Computed values

a vacancy of O at the 180° domain wall on (010) in polar orthorhombic (Pca21) Hf0.5Zr0.5O2, with the tetragonal pattern reversed and the polar layers in register, which is locally Pbca, cations ordered in planes that alternate along c, charge +2, defect at (0.25, 0.75, 0.25) of the non-polar parent's cell, 3-fold O site, one defect per 53 Å² of wall by LDA on r²SCAN+rVV10 geometries (remark: not checked against measurements; uncorrected for its images' field, which can attract the wall) => binding energy to the wall (positive if they attract) -0.003 eV, size of its energy difference between the two domains 0.001 eV
Sc in place of Al at the 180° domain wall on (10-10) in wurtzite AlN, the zigzag inversion boundary IDB*, charge 0, one defect per 185 Å² of wall by r²SCAN+rVV10 (remark: not checked against measurements) => binding energy to the wall (positive if they attract) 0.087 eV, size of its energy difference between the two domains 0.000 eV